Calculated properties

compound, symmetry, theory, mean Bader basin volume (Cs) [Å³], mean Bader basin volume (Pb) [Å³], mean Bader basin volume (Ge) [Å³], mean Bader basin volume (Br) [Å³]
PbCs₃Ge₂Br₉, No. 164, r2SCAN+rVV10, 41.1, 23.6, 16.7, 38.9